Simulation summary

At the DFT-PBE level, PtPdSi₂ (#9) ((010) in-plane biaxial strain of +1%) shows a distance from Si to its farthest first-shell neighbor of 2.926 Å and an εzz (z normal to the (010) plane) of -0.936 %.
At the PET-OMat-S (machine-learned potential) level, MnRh2Sn (Fm-3m) (on the lattice of MnRh2Ge) shows a lowest Γ-point phonon frequency excluding acoustic modes (imaginary reported as negative) of 183.7 cm-1.
At the DFT-PBEsol level, ordered Na₀.₅Li₀.₅LuO₂ (#119) (remark: doubtful) shows a hole effective mass (harmonic mean over directions) of 0.794 m0.
At the r²SCAN+SOC level, cubic perovskite CsHgF₃ (#221) ((001) in-plane biaxial strain of +2%) shows a calculated direct band gap of 2.852 eV.